Computed values

PBEsol run on CuAgGa2Se4 (space group I-4, tetragonal) finished: θD from elastic constants = 242.0 K
HSE06 run on CaAuIn (space group Pnma), (100) surface, 14.6 Å film finished: workfunction = 2.83 eV
r2SCAN run on TiRh2Sn (space group I4/mmm), neutral Sn-on-Ti antisite, 32-atom cell finished: average outward displacement of the defect's nearest neighbors = 0.038 Å, largest host-atom relaxation distance = 0.052 Å
LDA run on YSc2Al (space group P4/mmm, tetragonal), neutral Sc_Al, 32-site supercell, all Δμ = 0 relative to the elemental phases (remark: doubtful: it includes the strain energy of another functional's geometry) finished: E_form = 1.38 eV
r2SCAN+SOC run on Cu2TeSe3 (space group Cc, monoclinic), (010) surface, 11.4 Å thick (remark: doubtful: it includes the strain energy of another functional's geometry) finished: surface energy γ = 0.19 J m⁻²
optB88-vdW run on ZrTi4 (space group I4/m, tetragonal), (100) surface, 13.1 Å thick finished: workfunction = 2.99 eV
HISS run on MgCd2ZnO4 (space group C2/m, monoclinic), (010) surface, 6.3 Å thick finished: computed Eg = 2.19 eV
r2SCAN run on La5AgZn4 (space group P4/mmm, tetragonal), (110) surface, 10.5 Å thick finished: mean nearest-neighbor separation = 3.133 Å, film thickness (nucleus to nucleus) = 8.096 Å, minimum atomic pair distance r_min = 3.077 Å
r2SCAN run on RuCo4Ni (space group Amm2, orthorhombic), (010) surface, 6.3 Å thick (remark: doubtful) finished: workfunction = 4.36 eV
r2SCAN run on K4PdAs2 (space group R-3m, rhombohedral) finished: mean density of states in a window of roughly ±0.2 eV centred on EF = 0.856 states/eV per atom
PBEsol run on Ti2Ni (space group I4/mcm, tetragonal), neutral Va_Ni, Ni-rich limit, 24-atom supercell finished: E_form = 2.16 eV
SevenNet-0 (machine-learned potential) run on TlNbOF4 (space group C2), (100) surface, 4.6 Å film finished: surface energy γ = 0.18 J m⁻²
SevenNet-l3i5 (machine-learned potential) run on ZrIrAs (space group Imm2, orthorhombic) finished: GH = 32.41 GPa, VRH Young's modulus = 91.08 GPa, ν (Hill average) = 0.405, polycrystalline longitudinal elastic wave velocity vl = 4.269 km/s, polycrystalline transverse sound velocity = 1.706 km/s, θD from elastic constants = 220.3 K
r2SCAN+SOC run on Sc3HfC2S2 (space group P3m1), neutral Hf-on-S antisite (next to 3 Hf and 3 Sc), 32-atom cell finished: mean density of states in a window of roughly ±0.4 eV centred on EF = 0.281 states/eV per atom
HSE06 run on TiNi2 (space group P63/mmc), (10-10) surface, 12.2 Å film finished: mean density of states in a window of roughly ±0.2 eV centred on EF = 0.765 states/eV per atom
HSE06 run on SrCaCr2O8 (space group I-4m2, tetragonal), (100) surface, 11.1 Å thick finished: computed Eg = 3.93 eV
HISS run on CaNi2P4 (space group Fddd, orthorhombic), (100) surface, 5.1 Å thick (remark: doubtful: it includes the strain energy of another functional's geometry) finished: surface energy γ = 0.89 J m⁻²
r2SCAN run on In2Ga2N3As (space group Cm, monoclinic), neutral F_i, 32-site supercell, all Δμ = 0 relative to the elemental phases (remark: doubtful) finished: E_form = -3.36 eV
r2SCAN run on Y2Pd6B (space group R-3m, rhombohedral) finished: heat of formation = -0.86 eV per atom
r2SCAN run on In5PAsSb3 (space group Imm2, orthorhombic) finished: cell length a = 4.485 Å, unit-cell parameter b = 4.485 Å, lattice parameter c = 31.64 Å
r2SCAN run on YWN3 (space group C2/c, monoclinic), (001) surface, 11.6 Å thick finished: electron affinity χ = 3.82 eV
r2SCAN+SOC run on LaPdGaAl2 (space group Imm2, orthorhombic), (100) surface, 8.6 Å thick finished: workfunction = 3.86 eV
r2SCAN+rVV10 run on Ca4Al5NiO13 (space group P1, triclinic), large pair separation finished: net spin magnetisation per cell = 6 μ_B, maximum atom-resolved spin moment = 1.972 μ_B
HSE06 run on Hf2Zr2C3 (space group P-1, triclinic), neutral Va_Zr, 28-atom host supercell finished: mean density of states in a window of roughly ±0.4 eV centred on EF = 0.254 states/eV per atom